{"compound": "Nb4WSe10", "space_group": "Cm, no. 8", "system": "neutral missing Se atom (site 6 of 10), 45-atom supercell, referenced to the pure elements", "method": "PET-OMAD-S (machine-learned potential)", "remark": "doubtful: it includes the strain energy of another functional's geometry", "formation energy [eV]": 2.9}
{"compound": "Co2B", "space_group": "I4/mcm", "system": "(100) surface, 7.4 Å film", "method": "HISS", "density of states within about 0.2 eV of the Fermi level [states/eV per atom]": 0.079, "spin polarisation near the Fermi level [%]": 98.25, "largest spin moment on one atom [μB]": 1.822}
{"compound": "α-SnO", "space_group": "P4/nmm, no. 129", "system": "two-dimensional structure, 1 layer thick", "method": "r2SCAN+D3(BJ)", "cleavage energy [J/m2]": 0.5}
{"compound": "VIr3", "space_group": "Pm-3m, no. 221", "system": "(311) surface plane, 6.9 Å slab", "method": "GGA-PBEsol", "surface energy [J/m2]": 3.6}
{"compound": "LaCu2Sb2", "space_group": "Cmme, no. 67", "system": "P dopant on a Sb site (5-fold site), substitution level 1/12", "method": "PET-OMAD-S (machine-learned potential)", "substitution energy [eV]": -0.7}
{"compound": "HfTi2VO8", "space_group": "Cm, no. 8", "method": "GGA-PBEsol", "largest spin moment on one atom [μB]": 0.725}
{"compound": "NbMoSe3Te", "space_group": "Pmn21", "system": "sheet, 1 layer", "method": "HSE06+D3(BJ)", "remark": "doubtful", "work function [eV]": 5.7}
{"compound": "SrY4In5", "space_group": "P4/mmm, no. 123", "system": "(110) surface plane, 10.6 Å slab", "method": "r2SCAN meta-GGA", "surface energy [J/m2]": 0.8}